Computed values

HSE06 gives Er on Sc's site in cubic Sc2O3 (Ia-3) (on the 24d site with 6 O neighbours at a mean 2.12 Å) a nearest-neighbor Er-O distance (charge state 0) of 2.18 Å and an Er off-site displacement, q = 0 of 0.03 Å.